Yb3PbO (Pm-3m) was studied in HSE, where its calculated SOC-corrected band gap equals 0.08 eV.
Within r²SCAN, Y₆C₂PTe₃ (C2/m) is found to have a mean Bader basin volume V_Bader of Y of 15.5 Å^3, a mean Bader basin volume V_Bader of C of 23.2 Å^3, a mean Bader basin volume V_Bader of P of 30.6 Å^3 and a mean Bader basin volume V_Bader of Te of 37.6 Å^3.